Calculated properties

At the HSE06 level, In2Ga3Al2Sb7 [R3m] shows a theoretical Eg^dir of 0.437 eV.